DFT results

BaSrPdAg in No. 216 | HISS | theoretical band gap 0.00 eV
NaLi2F3 in I4/mmm | DD-r2SCANH | theoretical band gap 12.03 eV
Pb2SnS3 in No. 164 | PBEsol | theoretical band gap 0.00 eV
Pb4Be2S3Se3 in No. 12 | HSE06 | theoretical band gap 1.14 eV
RuPt4 in R-3m | PBEsol+DMFT | theoretical band gap 0.00 eV
Be2Cd2ZnHgS6 in Cm, +1.5% shear strain between [100] and [010] | HSE06 | theoretical band gap 2.35 eV
KCuH2 in No. 122 | HSE06 | theoretical band gap 3.42 eV
MgZrIrGa in No. 216 | rSCAN | theoretical band gap 1.15 eV
ScIn2GaN4 in No. 156 | r2SCAN | theoretical band gap 1.25 eV
Zn4As2IBr in No. 82 | M06-SX | theoretical band gap 2.28 eV
S in C2221, -0.75% biaxial strain in the (001) plane | DD-RSH-CAM | theoretical band gap 3.44 eV [measured: unstrained S (Fddd): band gap = 2.5 eV]
CdSO4 in No. 63 | DSH | theoretical band gap 7.18 eV
Al3N2P in No. 119, at the lattice parameters of Ga3N2P | HSE06 | theoretical band gap 0.70 eV
cubic GaN, +2% biaxial strain parallel to (110) | HSE06 | theoretical band gap 2.65 eV [measured: unstrained GaN (zincblende, F-43m): band gap = 3.3 eV (0 K)]
Al3Co4Si4 in I-43m | HSE06 | theoretical band gap 0.00 eV
GaAl3P3As in Pm | mTASK | theoretical band gap 2.42 eV